We ran SCAN+rVV10 on BaSrFe2O6 in Fm-3m and found that its formation energy from the elements is -2.35 eV per atom.

We ran WC on Ni2Rh3TiHf2B in Amm2, No. 38 (remark: doubtful: it includes the strain energy of another functional's geometry) and found that its formation energy from the elements is -0.76 eV per atom.

We ran PET-OMat-S (machine-learned potential) on nickel monoaluminide (NiAl) in P3m1, No. 156 and found that its formation energy from the elements is -0.26 eV per atom. Experimentally, NiAl (Pm-3m) has a formation enthalpy of -117.6 kJ/mol (298 K).

When Pt3Ag in Cmmm is calculated with r2SCAN+SOC, the formation energy from the elements is -0.02 eV per atom.

When SrPb2S3 in P-3m1, No. 164 is calculated with MACE-MPA-0 (machine-learned potential), the formation energy from the elements is -1.07 eV per atom.

When AgV3 in Cmmm, No. 65 is calculated with SCAN, the formation energy from the elements is 0.12 eV per atom.

When MgBa2O2I2 in I4/mmm, No. 139 is calculated with LAK, the formation energy from the elements is -2.53 eV per atom.

We ran MACE-MPA-0 (machine-learned potential) on HfTiMnRh in P4mm and found that its formation energy from the elements is -0.60 eV per atom.

When BiSb3S4F4 in Pm, No. 6 is calculated with rVV10, the formation energy from the elements is -1.31 eV per atom.

When Zn2PtSc3 in P-3m1, No. 164 is calculated with optB86b-vdW, the formation energy from the elements is -0.71 eV per atom.

We ran MS1 on Ta6NiPt in Pm-3 and found that its formation energy from the elements is -0.28 eV per atom.

When AgYTe2 in P2/m, No. 10 is calculated with r²SCAN, the formation energy from the elements is -1.09 eV per atom.

We ran PET-OMAD-S (machine-learned potential) on Ga5As2Sb3 in R3m, No. 160 and found that its formation energy from the elements is -0.17 eV per atom.

We ran SevenNet-l3i5 (machine-learned potential) on In3BiSb4O12 in P1 and found that its formation energy from the elements is -1.34 eV per atom.

When InIr2Mg in Fm-3m, No. 225 is calculated with HSE06 (remark: doubtful: it includes the strain energy of another functional's geometry), the formation energy from the elements is -0.43 eV per atom.

When hexagonal vanadium diboride is calculated with WC (remark: doubtful: it includes the strain energy of another functional's geometry), the formation energy from the elements is -0.81 eV per atom. Experiment gives it a formation enthalpy of -203.8 kJ/mol, or -0.7041 eV/atom (hexagonal, 298 K).

We ran MS-PBEl on SnHgCu2S2Te2 in Fmm2, No. 42 (remark: doubtful: it includes the strain energy of another functional's geometry) and found that its formation energy from the elements is -0.14 eV per atom.

We ran rSCAN on ZnNa2SiTe4 in I-4, No. 82 (remark: doubtful: it includes the strain energy of another functional's geometry) and found that its formation energy from the elements is -0.61 eV per atom.

We ran PBEsol+D3(BJ) on Al3Ga2PN4 in R3m, No. 160 and found that its formation energy from the elements is -0.79 eV per atom.

When MoTaV2Si4 in Pmm2, No. 25 is calculated with GGA-PBEsol, the formation energy from the elements is -0.35 eV per atom.

When In4Sb3P in Cm, No. 8 is calculated with r²SCAN, the formation energy from the elements is -0.23 eV per atom.

When ZnAuYLa in F-43m, No. 216 is calculated with GGA-PBEsol, the formation energy from the elements is -0.53 eV per atom.

We ran LDA on Sn2HfS3Se3 in R3, No. 146 (remark: doubtful: it includes the strain energy of another functional's geometry) and found that its formation energy from the elements is -0.71 eV per atom.

We ran GGA-PBEsol on SnCu3Ca2 in R-3m, No. 166 and found that its formation energy from the elements is -0.23 eV per atom.